Calculated properties

HSE06 + SOC run on AuGeAs in C2, negative charge carriers (e⁻) finished: thermopower S with 1e+18 carriers/cm³ at 300 K = -364 μV/K, thermopower S with 1e+19 carriers/cm³ at 300 K = -192 μV/K, thermopower S with 1e+20 carriers/cm³ at 300 K = -100 μV/K, thermopower S with 1e+21 carriers/cm³ at 300 K = -46 μV/K
HSE06 + SOC run on Ba2LaTaO6 in R-3, holes finished: thermopower S with 1e+18 carriers/cm³ at 300 K = 779 μV/K, thermopower S with 1e+19 carriers/cm³ at 300 K = 581 μV/K, thermopower S with 1e+20 carriers/cm³ at 300 K = 383 μV/K, thermopower S with 1e+21 carriers/cm³ at 300 K = 188 μV/K
r²SCAN + SOC run on AgVOF4 in P21/c, negative charge carriers (e⁻) (remark: The undoped crystal's own electrons and holes change the coefficient by 10 μV/K or more up to 10¹⁸ per cm³ at 900 K, and the second set's often at heavier doping and lower temperature too. Those values hang on the gap, and on giving electrons and holes the same relaxation time. r2SCAN usually makes a gap too narrow. HSE06 gives these bands a gap of 3.22 eV; The electrons are so heavy that they may hop rather than move in bands, which the calculation assumes) finished: thermopower S with 1e+18 carriers/cm³ at 300 K = -851 μV/K, thermopower S with 1e+19 carriers/cm³ at 300 K = -652 μV/K, thermopower S with 1e+20 carriers/cm³ at 300 K = -454 μV/K, thermopower S with 1e+21 carriers/cm³ at 300 K = -253 μV/K
HSE06 + SOC run on Ag2SiTe2Se in Cmc21, holes finished: thermopower S with 1e+18 carriers/cm³ at 300 K = 493 μV/K, thermopower S with 1e+19 carriers/cm³ at 300 K = 299 μV/K, thermopower S with 1e+20 carriers/cm³ at 300 K = 130 μV/K, thermopower S with 1e+21 carriers/cm³ at 300 K = 44 μV/K
r²SCAN + SOC run on Ba2ZnBiSb in Cmc21, holes (remark: The undoped crystal's own electrons and holes change the coefficient by 10 μV/K or more up to 10¹⁸ per cm³ at 300 K, up to 10¹⁹ at 600 K and up to 10¹⁹ at 900 K, and the second set's often at heavier doping and lower temperature too. Those values, of which some even have their sign reversed, hang on the gap, and on giving electrons and holes the same relaxation time. r2SCAN usually makes a gap too narrow. HSE06 gives these bands a gap of 0.25 eV) finished: thermopower S with 1e+18 carriers/cm³ at 300 K = 305 μV/K, thermopower S with 1e+19 carriers/cm³ at 300 K = 166 μV/K, thermopower S with 1e+20 carriers/cm³ at 300 K = 70 μV/K, thermopower S with 1e+21 carriers/cm³ at 300 K = 15 μV/K
HSE06 + SOC run on K2SnAs2S6 in P-3, electrons finished: thermopower S with 1e+18 carriers/cm³ at 300 K = -402 μV/K, thermopower S with 1e+19 carriers/cm³ at 300 K = -212 μV/K, thermopower S with 1e+20 carriers/cm³ at 300 K = -70 μV/K
HSE06 + SOC run on RbBe2(BO3)F2 in R-3c, electrons finished: thermopower S with 1e+18 carriers/cm³ at 300 K = -416 μV/K, thermopower S with 1e+19 carriers/cm³ at 300 K = -224 μV/K, thermopower S with 1e+20 carriers/cm³ at 300 K = -73 μV/K
r²SCAN + SOC run on TbPdAs in Pnma, electrons (remark: The undoped crystal's own electrons and holes change the coefficient by 10 μV/K or more up to 10¹⁹ per cm³ at 300 K, up to 10²⁰ at 600 K and up to 10²⁰ at 900 K, and the second set's often at heavier doping and lower temperature too. Those values hang on the overlap, and on giving electrons and holes the same relaxation time. r2SCAN can close a real gap. In the DFT code and without spin-orbit coupling, HSE06 gives these bands no gap) finished: thermopower S with 1e+18 carriers/cm³ at 300 K = -2 μV/K, thermopower S with 1e+19 carriers/cm³ at 300 K = -65 μV/K, thermopower S with 1e+20 carriers/cm³ at 300 K = -112 μV/K, thermopower S with 1e+21 carriers/cm³ at 300 K = -48 μV/K